First-principles data

MnFeSb2O8 (Cmmm) | PBEsol | formation energy: -1.5 eV per atom
layered perovskite RuSr2O4 (I4/mmm) | PBEsol | formation energy: -2.2 eV per atom